First-principles data

We ran DFT (r2SCAN) on Ca2Ta25C27 in R-3m (far pair) (remark: doubtful) and found that its binding energy Eb of the defect pair (negative for attraction) is -0.025 eV.

We ran r2SCAN+rVV10+SOC on CdIn5Al2Sb8 (cadmium indium aluminum antimonide) in I-4, tetragonal (pair in the far arrangement) (remark: doubtful: it includes the strain energy of another functional's geometry) and found that its binding energy Eb of the defect pair (negative for attraction) is 0.166 eV.

We ran DFT (r2SCAN) on Al2Fe25 in R-3m (far pair) (remark: doubtful: the cells may differ in a second way, such as a distortion that only some of them made, so their differences needn't come from the stated change) and found that its binding energy Eb of the defect pair (negative for attraction) is 17.27 eV.

We ran DFT (LDA) on Ta6GeSe11 in P31m, trigonal (intermediate pair) (remark: doubtful: it includes the strain energy of another functional's geometry) and found that its binding energy Eb of the defect pair (negative for attraction) is -0.479 eV.

We ran hybrid DFT (HSE06) on Na2Tl6TeBr7 in Imm2 (close pair) (remark: doubtful: it includes the strain energy of another functional's geometry) and found that its binding energy Eb of the defect pair (negative for attraction) is -1.109 eV.

When Ni5SbGe2S8 in P1, triclinic (closely spaced dopants) is calculated with SevenNet-0 (machine-learned potential) (remark: doubtful: the cells may differ in a second way, such as a distortion that only some of them made, so their differences needn't come from the stated change), the binding energy Eb of the defect pair (negative for attraction) is -1.038 eV.

We ran DFT (r2SCAN) on Mg2Pb4Se5I in P2/m, monoclinic (closely spaced dopants) (remark: doubtful: the cells may differ in a second way, such as a distortion that only some of them made, so their differences needn't come from the stated change) and found that its binding energy Eb of the defect pair (negative for attraction) is -0.221 eV.

When Ga5SiP2As3Sb in Cm (far pair) is calculated with hybrid DFT (HSE06) (remark: doubtful: it includes the strain energy of another functional's geometry), the binding energy Eb of the defect pair (negative for attraction) is -0.239 eV.

We ran r2SCAN+SOC on Sr2Ga6Al7Si (strontium gallium aluminum silicide) in Immm, orthorhombic (closely spaced dopants) (remark: doubtful: it includes the strain energy of another functional's geometry) and found that its binding energy Eb of the defect pair (negative for attraction) is 0.220 eV.

When Hf2Sn2Ge4SO15 in Cm, monoclinic (intermediate pair) is calculated with hybrid DFT (HSE06) (remark: doubtful: it includes the strain energy of another functional's geometry), the binding energy Eb of the defect pair (negative for attraction) is -0.345 eV.

We ran DFT-PBEsol on MgZn3Sn2SO7 in Cm, monoclinic (closely spaced dopants) (remark: doubtful: the reference from which the result counts may be unsound) and found that its binding energy Eb of the defect pair (negative for attraction) is -0.160 eV.

We ran DFT (r2SCAN) on Sr6Cd4GeP7 in Cm (far pair) (remark: doubtful: the reference from which the result counts may be unsound) and found that its binding energy Eb of the defect pair (negative for attraction) is 0.568 eV.

When Ge3Bi12Si2Te19 in P31m, trigonal (intermediate pair) is calculated with DFT (LDA) (remark: doubtful: it includes the strain energy of another functional's geometry), the binding energy Eb of the defect pair (negative for attraction) is -0.534 eV.

When Mg7CuSi4 (magnesium copper silicide) in P-1, triclinic (closely spaced dopants) is calculated with mBEEF (remark: doubtful: it includes the strain energy of another functional's geometry), the binding energy Eb of the defect pair (negative for attraction) is -0.088 eV.

We ran DFT (r2SCAN) on In2Al6SnSb7 (indium aluminum tin antimonide) in Imm2, orthorhombic (pair in the far arrangement) (remark: doubtful: the reference from which the result counts may be unsound) and found that its binding energy Eb of the defect pair (negative for attraction) is -0.217 eV.

When Ru2Zn11In in P1 (close pair) is calculated with r2SCAN+D3(BJ)-ATM+SOC (remark: doubtful: it includes the strain energy of another functional's geometry), the binding energy Eb of the defect pair (negative for attraction) is 0.038 eV.